DFT-r2SCAN predicts that Ta18MoGe11 (No. 5) has a crystal density of 13.82 g/cm3, an energy relative to the most stable decomposition products of 145 meV atom⁻¹, an E_coh per atom of 6.65 eV per atom and an electronic DOS g(EF) of 0.42 per eV per atom.